{"compound": "Sc₄Sb₂BiP", "space_group": "No. 164", "method": "MACE-MPA-0 (machine-learned potential)", "lowest optical phonon frequency at Γ (imaginary shown as negative) [1/cm]": 72.21}
{"compound": "C₆H₂Cl₂O₄", "space_group": "No. 14", "method": "PET-OMat-S+D3(BJ) (machine-learned potential)", "lowest optical phonon frequency at Γ (imaginary shown as negative) [1/cm]": 60.88}
{"compound": "Cu₃ScAl₂Se₆", "space_group": "No. 5", "method": "rVV10", "lowest optical phonon frequency at Γ (imaginary shown as negative) [1/cm]": 43.42}
{"compound": "Cr₂AuN", "space_group": "No. 59", "method": "PET-OMat-S (machine-learned potential)", "remark": "not the ground state", "lowest optical phonon frequency at Γ (imaginary shown as negative) [1/cm]": 76.24}
{"compound": "Pb₆CdTe₇", "space_group": "No. 139", "method": "PET-OMat-S (machine-learned potential)", "lowest optical phonon frequency at Γ (imaginary shown as negative) [1/cm]": -50.41}
{"compound": "C₇H₃F₂Bi", "space_group": "No. 11", "method": "rVV10", "lowest optical phonon frequency at Γ (imaginary shown as negative) [1/cm]": -30.28}
{"compound": "WCrOs", "space_group": "No. 74", "method": "PET-OMat-S (machine-learned potential)", "lowest optical phonon frequency at Γ (imaginary shown as negative) [1/cm]": 49.48}
{"compound": "Ta5C3As2", "space_group": "R-3m", "method": "PET-OMat-S (machine-learned potential)", "lowest optical phonon frequency at Γ (imaginary shown as negative) [1/cm]": 66.59}
{"compound": "NaPb4Ta3O12", "space_group": "Im-3m", "method": "PBEsol", "lowest optical phonon frequency at Γ (imaginary shown as negative) [1/cm]": -215.5, "⟨ε∞⟩": 6.874, "static refractive index n(0) averaged over directions": 2.622, "extraordinary minus ordinary refractive index": 0.000}
{"compound": "alpha-lithium antimonide", "system": "(0001) biaxial strain, ε∥ = +3.6%, ε⊥ = 0", "method": "PBEsol", "lowest optical phonon frequency at Γ (imaginary shown as negative) [1/cm]": 49.21, "⟨ε∞⟩": 8.414, "static refractive index n(0) averaged over directions": 2.901}
{"compound": "GeBi2Se2Te2", "space_group": "R-3m", "method": "LDA", "lowest optical phonon frequency at Γ (imaginary shown as negative) [1/cm]": 30.24}
{"compound": "C₁₈H₁₂N₂O₂", "space_group": "No. 5", "system": "P = 6 GPa", "method": "r²SCAN+D3(BJ)", "lowest optical phonon frequency at Γ (imaginary shown as negative) [1/cm]": 74.60}
{"compound": "CH₇F₅N₆O₂S", "space_group": "No. 2", "system": "P = 3 GPa", "method": "rVV10", "lowest optical phonon frequency at Γ (imaginary shown as negative) [1/cm]": 53.18}
{"compound": "ordered Zr₀.₅Ti₀.₅MnCu₄Ga₂", "space_group": "No. 139", "method": "PET-OMat-S (machine-learned potential)", "lowest optical phonon frequency at Γ (imaginary shown as negative) [1/cm]": 45.73}
{"compound": "Fe₃B (triiron boride)", "space_group": "No. 121", "method": "PBEsol", "lowest optical phonon frequency at Γ (imaginary shown as negative) [1/cm]": 62.28}
{"compound": "In5AlAs4Sb2", "space_group": "P3m1", "method": "PBEsol", "lowest optical phonon frequency at Γ (imaginary shown as negative) [1/cm]": 24.71}